According to DD-PBE0, thorite (ThSiO4) has a calculated band gap of 7.9 eV.

According to HSE06, Pt2W in I4/mmm, No. 139 has a density of states within about 0.2 eV of the Fermi level of 0.199 states/eV per atom and a mean Fermi velocity of 3.390 10⁵ m/s.

At the MACE-MPA-0 (machine-learned potential) level, ordered LaTa1.5Nb0.5Ir2 in C222, No. 21 shows a formation energy of -0.6 eV per atom.

At the PET-OMat-S+D3(BJ) (machine-learned potential) level, BaMg2Sb2 in I4/mmm shows a formation energy of -0.7 eV per atom.

At the HSE06 level, PbSrSb2O4Cl2 in Amm2, No. 38 (remark: without LO-TO splitting) shows a highest zone-center phonon frequency of 606 cm⁻¹.

According to r2SCAN, ScNa2BO4 in I-4, No. 82 has a density of 2.937 g/cm³, a mean distance to the nearest neighbour of 1.774 Å, a lattice constant a of 5.011 Å, a lattice constant c of 7.463 Å and a mean distance from the Na site to its 4 nearest neighbours of 2.370 Å.

According to r2SCAN, TaNiSi in F-43m (at 15 GPa) has a lowest optical phonon at the zone centre (negative if imaginary) of 268.1 cm⁻¹.

At the PBEsol level, SnTiO4 in I-4m2, No. 119 (under biaxial strain of +4.5% in the (001) plane) shows a lowest optical phonon at the zone centre (negative if imaginary) of -160.1 cm⁻¹.